Calculated properties

Calculations on a free-standing (110) slab, 1.21 nm thick, of Rh (elemental rhodium) (Fm-3m) (9 atomic layers thick, top surface covered by an ordered oxygen overlayer at 9.8 atoms nm⁻²) with PBEsol on rescaled r²SCAN geometries (remark: functionals differ widely on its moments) yield a largest atomic magnetic moment of 0.00 μB.